First-principles data

At the hybrid DFT (HSE06) level, monoclinic InAl₄As₂Sb₃ (Cm) (+2% uniaxial strain along [010]) shows a maximum distance from In to its first-shell neighbors of 2.797 Å and a strain averaged over the two transverse directions of -0.511 %.